{"compound": "orthorhombic Sc3Ni2Si3", "space_group": "No. 63", "method": "DFT (PBE)", "total magnetic moment per atom [μB/atom]": 0.00}
{"compound": "trigonal Ni3V2S6", "space_group": "No. 162", "method": "DFT (r2SCAN)", "total magnetic moment per atom [μB/atom]": 0.17}